At the DD-r²SCAN level, a pair made of a C substitutional on O and H at an interstitial site (C_O–Hᵢ) in monoclinic HfO₂ (space group No. 14) (O site type: 4 × Hf at mean 2.20 Å, spin polarization 1 μB at q = -2 and 0 μB at q = -3) (remark: one charge is never the lowest (negative U); the pair isn't bound at some charges; the host also self-traps holes; such values missed their lab check) shows a spectral width of the emission at T = 0 K (h⁺ capture, initial q = -3) of 0.50 eV.
At the HISS level, Pb on Si's site in alpha-quartz SiO2 (space group P3221) (net spin 0 μB at charge 0 and 1 μB at charge -1) (remark: such values missed their lab check) shows a spectral width of the emission at T = 0 K (e⁻ capture, initial q = 0) of 0.53 eV and a spectral width of the emission at T = 0 K (h⁺ capture, initial q = -1) of 0.61 eV.
According to DD-r²SCAN, a Pt substitutional on Si (Pt_Si) in beta-Si₃N₄ (N↑ − N↓ equivalent to 1 μB at q = +1 and 0 μB at q = 0) (remark: a lower electronic state was found; such values missed their lab check) has a spectral width of the emission at T = 0 K (e⁻ capture, initial q = +1) of 0.50 eV and a spectral width of the emission at T = 0 K (h⁺ capture, initial q = 0) of 0.48 eV.
According to HSE06 hybrid DFT, interstitial Ta in diamond cubic Si (space group Fd-3m) (net spin 2 μB at charge +1 and 1 μB at charge 0) (remark: the spin is unsure; such values missed their lab check) has a spectral width of the emission at T = 0 K (e⁻ capture, initial q = +1) of 0.10 eV and a spectral width of the emission at T = 0 K (h⁺ capture, initial q = 0) of 0.10 eV.
According to r2SCAN meta-GGA, a Li substitutional on Ga (Li_Ga) in beta-Ga₂O₃ (Ga site, CN = 4 (O), d_avg = 1.84 Å, M = 1 μB (q = -1), 0 μB (q = -2), metastable at q = -2) (remark: such values missed their lab check) has a spectral width of the emission at T = 0 K (e⁻ capture, initial q = -1) of 0.50 eV.
According to HSE06 hybrid DFT, a Mn substitutional on Ga (Mn_Ga) in GaN (N↑ − N↓ equivalent to 4 μB at q = 0 and 5 μB at q = -1) (remark: such values missed their lab check) has a spectral width of the emission at T = 0 K (e⁻ capture, initial q = 0) of 0.52 eV and a spectral width of the emission at T = 0 K (h⁺ capture, initial q = -1) of 0.45 eV.
At the DD-r²SCAN level, a pair made of a Ti substitutional on Si and a vacancy on the C sublattice (Ti_Si–V_C) in 4H-SiC (C_h–Si_k site pair, total magnetization 0 μ_B (q = 0) and 1 μ_B (q = -1)) (remark: the spin is unsure; a lower electronic state was found; such values missed their lab check) shows a spectral width of the emission at T = 0 K (e⁻ capture, initial q = 0) of 0.39 eV and a spectral width of the emission at T = 0 K (h⁺ capture, initial q = -1) of 0.39 eV.
At the HSE06 hybrid DFT level, a vacancy on the Hf sublattice (V_Hf) in zircon-type HfSiO₄ (N↑ − N↓ equivalent to 1 μB at q = +1 and 0 μB at q = 0) (remark: such values missed their lab check) shows a spectral width of the emission at T = 0 K (e⁻ capture, initial q = +1) of 0.64 eV.
According to DD-r²SCAN, a N substitutional on Si (N_Si) in zinc blende SiGe (space group No. 216) (ordered compound, not a random alloy, M_tot(q = +1) = 0 μB, M_tot(q = 0) = 1 μB) (remark: such values missed their lab check) has a spectral width of the emission at T = 0 K (e⁻ capture, initial q = +1) of 0.08 eV and a spectral width of the emission at T = 0 K (h⁺ capture, initial q = 0) of 0.08 eV.
At the HSE06 hybrid DFT level, a Ni substitutional on Al (Ni_Al) in AlN (N↑ − N↓ equivalent to 2 μB at q = -1 and 1 μB at q = -2) (remark: such values missed their lab check) shows a spectral width of the emission at T = 0 K (h⁺ capture, initial q = -2) of 0.52 eV.
At the DD-r²SCAN level, a Tc atom occupying a Ga lattice site in monoclinic IGZO (space group P2/m) (ordered cations, spin moment of 1 μB in the +3 charge state and 2 μB in the +2 charge state) (remark: such values missed their lab check) shows a spectral width of the emission at T = 0 K (e⁻ capture, initial q = +3) of 0.52 eV.
According to r2SCAN meta-GGA, a Zr substitutional on La (Zr_La) in A-type La₂O₃ (μ_tot(q = +1) = 0 μB, μ_tot(q = 0) = 1 μB, q = +1 in a metastable atomic configuration) (remark: the host also self-traps holes; such values missed their lab check) has a spectral width of the emission at T = 0 K (h⁺ capture, initial q = 0) of 0.48 eV.